Simulation summary

- MnCoNiLi₃O₆ (C2, no. 5): optB86b-vdW calculated VBM–CBM gap 0.8 eV